Simulation summary

At the r2SCAN level, ZnSnNCl (Pna21) shows a magnetic moment per atom of 0.00 μ_B/atom.
At the r2SCANh level, Zn3MoN4 (I-42m) shows a magnetic moment per atom of 0.00 μ_B/atom.
At the HSE06 level, (C2H2N4)(Cl2) (P-1) shows a calculated electronic band gap of 2.93 eV.
At the r2SCAN+U level, V2O3F4 (P-1) shows a mass per unit volume of 3.32 g/cm³ and a decomposition energy ΔEd (compound minus competing phases) of -10 meV atom⁻¹.
According to r2SCAN+rVV10, CaZn2P2 (P-3m1) has a bulk elastic modulus of 77 GPa.
According to PBE, Mg2ZnF6 (I4_1/amd) has a magnetic moment per atom of 0.00 μ_B/atom.
According to r2SCAN, CuRhF6 (R-3) has a bulk elastic modulus of 55 GPa.
According to r2SCAN+U, Tl7Mn2F11 (Amm2) has a maximum magnetic moment on an individual atom of 4.22 μB and an E(lowest non-FM order) − E(FM) of -13 meV per magnetic atom.
According to r2SCAN, ScMnCo2C (P4/mmm) has a magnetic moment per atom of 0.00 μ_B/atom.
At the r2SCAN level, Cu2NiO4 (Pmma) shows a formation energy from the elements of -0.76 eV/atom.
At the PBEsol level, Na3Tm5Ag2Te10 (C2/m) shows an energy to promote an f electron to empty band states (Hubbard-I limit) of 5.9 eV.
At the r2SCAN level, BaZnSi (P-6m2) shows a mass per unit volume of 4.78 g/cm³, a decomposition energy ΔEd (compound minus competing phases) of -28 meV atom⁻¹, an atomisation energy per atom of 3.19 eV/atom and a DOS at the Fermi level of 0.26 per eV per atom.
According to r2SCAN, K2PtS (Cmcm) has a formation energy from the elements of -0.86 eV/atom.
According to HSE06, BaLa2O4 (P63/mmc) has a calculated electronic band gap of 4.65 eV.
According to PBE, Th7Fe3 (P6_3mc) has a formation energy from the elements of -0.12 eV/atom.
According to PBE, SrLa2FeO5 (I4/mcm) has a formation energy from the elements of -2.64 eV/atom.